DFT results

Calculations on tetragonal LiBSiO₄ (I-4) (+1.6% biaxial (001) strain at constant perpendicular cell length) with PET-OMAD-S (machine-learned potential) yield a strain energy per atom of 2.999 meV per atom and a mean in-plane stress σ_∥ (positive = tensile) of 3.042 GPa.